Computed values

InGaZnO4 (amorphous, low density, 5.53 g/cm³), O atom (bonded to 3 In and 1 Zn at 1.91 to 2.52 Å), quenched structure 6, no defects
functional: r2SCAN with semicore states
remark: such values missed their lab check; a learned potential made the glass
quadrupole coupling C_Q of ¹⁷O: 3.83 MHz